{"compound": "Nb2Zn", "space_group": "I4/mcm", "method": "r2SCAN meta-GGA", "resistivity times mean free path, ρλ (along c) [10⁻¹⁶ Ω m²]": 8.652}
{"compound": "In3SbTe2", "space_group": "P-3m1", "method": "DFT (PBEsol)", "resistivity times mean free path, ρλ (along c) [10⁻¹⁶ Ω m²]": 18.00}
{"compound": "tetragonal Ga1 Ru2 Y3", "space_group": "P4/mmm, tetragonal", "method": "r2SCAN meta-GGA", "resistivity times mean free path, ρλ (along c) [10⁻¹⁶ Ω m²]": 18.85}
{"compound": "hexagonal Sn1 W1", "space_group": "P6/mmm, hexagonal", "method": "DFT (PBEsol)", "resistivity times mean free path, ρλ (along c) [10⁻¹⁶ Ω m²]": 8.811}
{"compound": "tetragonal B2 Co1 Ni1 Y1", "space_group": "I-4m2, tetragonal", "method": "r2SCAN meta-GGA", "resistivity times mean free path, ρλ (along c) [10⁻¹⁶ Ω m²]": 11.18}
{"compound": "trigonal Mg1 Zr1", "space_group": "P-3m1, trigonal", "method": "r2SCAN meta-GGA", "resistivity times mean free path, ρλ (along c) [10⁻¹⁶ Ω m²]": 30.23}
{"compound": "tetragonal Al2 Sc1 Zr3", "space_group": "P-4m2, tetragonal", "system": "in the unit cell of ScZr3Sn2", "method": "r2SCAN meta-GGA", "resistivity times mean free path, ρλ (along c) [10⁻¹⁶ Ω m²]": 34.18}
{"compound": "tetragonal Nb3 Pd1", "space_group": "P4/mmm, tetragonal", "method": "DFT (PBEsol)", "resistivity times mean free path, ρλ (along c) [10⁻¹⁶ Ω m²]": 7.846, "energy relative to the Pm-3n structure [meV/atom]": 54.76}
{"compound": "tetragonal Mo1 N1 Ta1", "space_group": "P4/nmm, tetragonal", "method": "DFT (PBEsol)", "resistivity times mean free path, ρλ (along c) [10⁻¹⁶ Ω m²]": 63.02}
{"compound": "trigonal Ir2 Sn2 Zn1", "space_group": "P-3m1, trigonal", "method": "r2SCAN meta-GGA", "resistivity times mean free path, ρλ (along c) [10⁻¹⁶ Ω m²]": 23.52}
{"compound": "CaScB4", "space_group": "P6/mmm", "method": "r2SCAN meta-GGA", "resistivity times mean free path, ρλ (along c) [10⁻¹⁶ Ω m²]": 149.3}
{"compound": "CaZn3Ga", "space_group": "I4mm", "system": "on the lattice of SrZn3Ga", "method": "r2SCAN meta-GGA", "resistivity times mean free path, ρλ (along c) [10⁻¹⁶ Ω m²]": 11.41}
{"compound": "Ba2SrCd2", "space_group": "P-3m1", "method": "r2SCAN meta-GGA", "resistivity times mean free path, ρλ (along c) [10⁻¹⁶ Ω m²]": 17.15}
{"compound": "PtGa", "space_group": "P63/mmc", "method": "r2SCAN meta-GGA", "resistivity times mean free path, ρλ (along c) [10⁻¹⁶ Ω m²]": 26.66}
{"compound": "tetragonal Co1 Mo4 P1", "space_group": "I422, tetragonal", "system": "in the unit cell of Ta4CoP", "method": "DFT (PBEsol)", "resistivity times mean free path, ρλ (along c) [10⁻¹⁶ Ω m²]": 16.51}
{"compound": "rhombohedral La1 Se1 Te1 Y1", "space_group": "R3m, rhombohedral", "method": "DFT (PBEsol)", "remark": "doubtful", "resistivity times mean free path, ρλ (along c) [10⁻¹⁶ Ω m²]": 54.95}
{"compound": "tetragonal Ge1 Ni2 Si1 Zr2", "space_group": "P4mm, tetragonal", "method": "r2SCAN meta-GGA", "resistivity times mean free path, ρλ (along c) [10⁻¹⁶ Ω m²]": 40.39}
{"compound": "hexagonal In1 Nb5", "space_group": "P-62m, hexagonal", "system": "in the unit cell of Zr5In", "method": "r2SCAN meta-GGA", "resistivity times mean free path, ρλ (along c) [10⁻¹⁶ Ω m²]": 9.906}
{"compound": "rhombohedral Ca1 Si2 Zn1", "space_group": "R-3m, rhombohedral", "method": "r2SCAN meta-GGA", "resistivity times mean free path, ρλ (along c) [10⁻¹⁶ Ω m²]": 30.66}
{"compound": "hexagonal Be5 Ti1", "space_group": "P6/mmm, hexagonal", "system": "in the unit cell of Be5Hf", "method": "r2SCAN meta-GGA", "resistivity times mean free path, ρλ (along c) [10⁻¹⁶ Ω m²]": 20.55}
{"compound": "Y3AlN", "space_group": "Pm-3m", "system": "+1.6% biaxial strain in the (111) plane", "method": "DFT (PBEsol)", "resistivity times mean free path, ρλ (along c) [10⁻¹⁶ Ω m²]": 22.94, "energy relative to the unstrained cell [meV/atom]": 6.750, "mean in-plane stress, positive in tension [GPa]": 3.120}
{"compound": "LaRh2Ge2", "space_group": "I4/mmm", "method": "DFT (PBEsol)", "resistivity times mean free path, ρλ (along c) [10⁻¹⁶ Ω m²]": 10.14}
{"compound": "tetragonal As1 Ga1 Ti1", "space_group": "P4/nmm, tetragonal", "method": "DFT (PBEsol)", "resistivity times mean free path, ρλ (along c) [10⁻¹⁶ Ω m²]": 10.79}
{"compound": "tetragonal Rh2 Sc1 Si2", "space_group": "I4/mmm, tetragonal", "system": "in the unit cell of ScCu2Si2", "method": "r2SCAN meta-GGA", "resistivity times mean free path, ρλ (along c) [10⁻¹⁶ Ω m²]": 9.251}